DFT results

Task: estimate the QSGW result for Li₂H₆PtO₆ [P3̄].
Answer: calculated smallest direct gap 6.596 eV

Task: estimate the HSE result for 4H-ZnS (at 7.5 gigapascals).
Answer: calculated smallest direct gap 3.683 eV
In experiments on ZnS (4H, P63mc) at ambient pressure, the band gap is 3.85 eV.

Task: estimate the SCAN result for Ca₂NF [I4₁/amd].
Answer: calculated smallest direct gap 2.386 eV

Q: What does HSE06+D3(BJ) give for CdSn₃O₄ [Amm2] ((001)-plane biaxial strain: -1%) (remark: doubtful)?
A: The calculated smallest direct gap is 1.859 eV.